Calculated properties

BiBr8Ta in #10 was studied in r2SCAN+D3(BJ)-ATM, where its V/N equals 32.5 Å³ per atom.
Al5GaP6 in #6 was studied in PBE+D3(BJ), where its calculated minimum direct band gap equals 1.591 eV.
B2 AuCd was studied in DFT-PBEsol, where its mean density of states in a window of roughly ±0.4 eV centred on EF equals 0.249 states/eV per atom and its frequency of the highest optical mode at Γ in the computed cell equals 123.0 cm⁻¹.
AlBi4In3 in #215 was studied in DFT-PBE, where its V/N equals 38.3 Å³ per atom.
Within PET-OMat-S+D3(BJ) (machine-learned potential), a sheet of HfS2Se2Sn (+1.6% in-plane uniaxial strain perpendicular to the shortest lattice vector, other dimensions fixed) is found to have a total energy per atom referenced to zero strain of 1.781 meV atom⁻¹ and a σ2D (uniaxial, tensile positive) of 0.868 N/m.
Within DFT-PBE, beta-NOTa (-1.2% strain applied along the [001] axis) is found to have a total energy per atom referenced to zero strain of 2.006 meV atom⁻¹ and a uniaxial tensile stress (negative in compression) of -4.883 GPa.
wurtzite GeSi in #186 (under 2 GPa pressure) was studied in GFN1-xTB (tight binding), where its V/N equals 22.6 Å³ per atom.
Within DFT-PBE, Sr2MnCoO6 in P4/mmm (+1.8% shear strain between [100] and [001]) is found to have a mean density of states in a window of roughly ±0.2 eV centred on EF of 0.603 states/eV per atom, a spin polarization ratio near the Fermi energy of 3.31 %, a max. atomic spin moment ms of 2.543 μ_B, a total energy per atom referenced to zero strain of 1.139 meV atom⁻¹ and a shear component of the stress tensor of 1.788 GPa.